Simulation summary

formula  case  theory  specific surface energy [J/m²]
MnP-type ZrTe  (0 0 1) facet, terminated by Te over Zr  DFT-r2SCAN  1.09